Calculated properties

According to r2SCAN+rVV10 shifted to the HSE06 gap, monoclinic K3US4 (space group P2/c) has a refractive index n along [100] at λ = 589 nm of 2.11, an index of refraction along b at a wavelength of 589 nm of 2.20 and an index of refraction at 589 nm for light polarized perpendicular to the ab-plane of 2.26.